Simulation summary

Cd$_{2}$PdO$_{4}$ (P4$_{1}$22) was studied in DFT (r2SCAN), where its formation energy equals -0.95 eV/atom.